First-principles data

r2SCAN+D3(BJ) gives orthorhombic Cd2Al2O5 [Ima2] (remark: doubtful) a harmonic mean of the directional hole effective masses of 2.141 m0. DFT-r2SCAN predicts that rhombohedral Zn5S2SeTe2 [R3m] has a harmonic mean of the directional hole effective masses of 0.312 m0. DFT-r2SCAN gives tetragonal LiCa2AsO [P4/mmm] a harmonic mean of the directional hole effective masses of 0.201 m0. LMBJ gives tetragonal MgIn2S4 [P-42m] (remark: doubtful) a harmonic mean of the directional hole effective masses of 0.976 m0.